With r²SCAN+rVV10 with HSE06 band edges, we obtain for C2/c SrAl4O7(001) on F-43m GaN(110) a VBO (SrAl₄O₇ relative to GaN) of -0.96 eV and a CBO (SrAl₄O₇ relative to GaN) of 1.62 eV.
With dielectric-dependent PBE0, we obtain for the 4H-SiC–a-Sm₀.₆Lu₀.₄O₁.₀₉N₀.₂₇ interface (remark: a learned potential made the glass; 4f levels left out) a theoretical forbidden gap width of the dielectric of 3.657 eV.
Calculations on InAlAs₂(001) with a LaPt₅ overlayer with r²SCAN with HSE06 band edges (remark: this method failed its lab check) yield an electron barrier height of 0.49 eV and a hole barrier height of 0.87 eV.
Calculations on Pm-3m CsPbF3(100) on P3121 Te(10-10) with r²SCAN+rVV10 with HSE06 band edges yield a VBO (CsPbF₃ relative to Te) of 0.39 eV.
With r²SCAN+rVV10, we obtain for a Sb(0001) coating on SnO(001) (litharge type) (remark: this method failed a lab check: a work of adhesion's change between two substrates) a work of separation (WoS) of 0.33 J/m², a W_adh (upper limit 2 × metal surface energy) of 0.33 J/m² and a wetting angle of 85 °.
Calculations on S dissolved in Co at 700 K with r2SCAN yield an intergranular segregation free energy of -1.276 eV, a most negative segregation energy of -1.806 eV and a misfit volume ΔV of 1.982 Å3.
Calculations on Pm-3m TiIr3(110) on Pm-3m LaAlO3(110) with r²SCAN+rVV10 (remark: this method failed a lab check: work of separation) yield a work of interfacial separation of 2.41 J/m².
With r²SCAN+rVV10, we obtain for P-31m SrSb2O6(10-12) on I4/mmm Ca2ZnN2(001) a work of interfacial separation of 1.25 J/m², a shortest interatomic distance across the interface of 2.01 Å and a dipole potential step across the interface of 2.62 eV.
With r²SCAN+rVV10 with HSE06 band edges, we obtain for Bi₁₂SiO₂₀(110) [I23] with a Ti₅Si₃(101̄0) [P6₃/mcm] overlayer (remark: this method failed a lab check: a barrier's change between two metals on one substrate) a hole barrier height of 1.27 eV.
Calculations on AlInN₂(100) [Pmc2₁] [wurtzite (11-20)] on an As₂Te₃(001) [C2/m] substrate with r²SCAN+rVV10 yield a work of interfacial separation of 1.19 J/m², a shortest interatomic distance across the interface of 1.84 Å and a dipole potential step across the interface of -0.46 eV.
With r²SCAN+rVV10 with HSE06 band edges, we obtain for Fm-3m ThSe(100) on P-3m1 Hf2N2S(0001) (remark: this method failed a lab check: a barrier's change between two metals on one substrate) an electron barrier height of -0.13 eV and a hole barrier height of 1.88 eV.
With r²SCAN+rVV10 with HSE06 band edges, we obtain for a Ba₃MgNb₂O₉(101̄2) [P3̄m1]/AgCoO₂(101̄0) [P6₃/mmc] stack a VBO (Ba₃MgNb₂O₉ relative to AgCoO₂) of -1.28 eV and a CBO (Ba₃MgNb₂O₉ relative to AgCoO₂) of 0.18 eV.
Calculations on CaHCl(001) [P4/nmm] on a SnSe(010) [Cmcm] substrate with r²SCAN+rVV10 yield a work of interfacial separation of 0.25 J/m², a shortest interatomic distance across the interface of 3.42 Å and a dipole potential step across the interface of -0.11 eV.
Calculations on Ti₃Al(101̄0) [P6₃/mmc] on an InAs(110) [F4̄3m] substrate with r²SCAN+rVV10 (remark: this method failed a lab check: work of separation) yield a work of interfacial separation of 2.20 J/m².
Calculations on Pm-3m PdCu3(100) on Fd-3m ZnGa2O4(100) with r²SCAN+rVV10 with HSE06 band edges (remark: this method failed a lab check: a barrier's change between two metals on one substrate) yield an electron barrier height of 0.74 eV and a hole barrier height of 3.68 eV.
Calculations on the H interstitial at the interface between GeO₂ and the Ge(001) substrate (1.55×10¹⁴ per cm²) with r2SCAN (remark: a nearly equal site gives another shift; an idealized interface; this method failed its lab check) yield an interfacial segregation energy (Ge bulk reference) of -0.95 eV and an electron potential energy step due to the dopant, GeO₂ side minus Ge side of -0.84 eV.